Formula  Case  Method  Remark  Tensile surface stress along the 6.46 Å in-plane lattice vector (compression negative) [N/m]  in-plane surface stress normal to the 6.46 Å lattice vector (positive = tensile) [N/m]  Surface shear stress magnitude along the 6.46 Å cell vector [N/m]
free-standing wurtzite (P6_3mc) ZnO(0001) slab with 6 cation layers  (2×2) surface cell of 36 Å², Cl⁻ added to the positive face and H⁺ to the negative face, 2 of each  r2SCAN+rVV10  not checked against measurements  0.09  0.97  0.07